{"formula": "4H-SiC", "sg": "P63mc", "case": "B on C's site next to F on C's site, 4H polytype, charge +1, spin 1/2, on the quasi-cubic site of C and the quasi-cubic site of C, about C1 symmetry, nucleus: Si with 2 C at 1.83 to 1.84 Å and 1 B at 1.87 Å, 3.42 Å from the atom with the most spin", "xc": "r2SCAN on HSE06 geometries", "remark": "this charge is never the stable one; the isotropic part lacks core polarization", "isotropic ²⁹Si hyperfine coupling a [MHz]": -64.3, "axial ²⁹Si hyperfine coupling b (A∥ = a + 2b) [MHz]": -18.9}
{"formula": "Si-I", "case": "B interstitial, charge 0, spin 1/2, about Cs symmetry, nucleus: Si with 4 Si at 2.32 to 2.38 Å, 4.58 Å from the atom with the most spin", "xc": "HSE06", "remark": "this charge is never the stable one; rough, as it's sensitive to the k-mesh; the isotropic part lacks core polarization", "isotropic ²⁹Si hyperfine coupling a [MHz]": -3.43, "axial ²⁹Si hyperfine coupling b (A∥ = a + 2b) [MHz]": -2.83}
{"formula": "α-quartz SiO2", "case": "Fe interstitial, charge +1, spin 3/2, about C2 symmetry, nucleus: Si with 4 O at 1.59 to 1.64 Å, 2.73 Å from the atom with the most spin", "xc": "DD-PBE0 on HSE06 geometries", "remark": "the isotropic part lacks core polarization", "isotropic ²⁹Si hyperfine coupling a [MHz]": 1.59, "axial ²⁹Si hyperfine coupling b (A∥ = a + 2b) [MHz]": -0.75}
{"formula": "beta-Si3N4", "sg": "P6_3/m, hexagonal", "case": "Mn substituting for Si, charge +1, spin 1, about Cs symmetry, nucleus: Si with 4 N at 1.72 to 1.78 Å, 3.02 Å from the atom with the most spin", "xc": "PBEsol on HSE06 geometries", "remark": "the isotropic part lacks core polarization", "isotropic ²⁹Si hyperfine coupling a [MHz]": -8.73, "axial ²⁹Si hyperfine coupling b (A∥ = a + 2b) [MHz]": -1.01}
{"formula": "sinoite (Si2N2O)", "case": "Zn substituting for Si, charge +1, spin 3/2, about C1 symmetry, nucleus: Si with 1 O at 1.61 Å and 3 N at 1.70 to 1.74 Å, 1.74 Å from the atom with the most spin, mean of 3 alike", "xc": "HSE06", "remark": "not fully relaxed; the isotropic part lacks core polarization", "isotropic ²⁹Si hyperfine coupling a [MHz]": 10.0, "axial ²⁹Si hyperfine coupling b (A∥ = a + 2b) [MHz]": 0.16}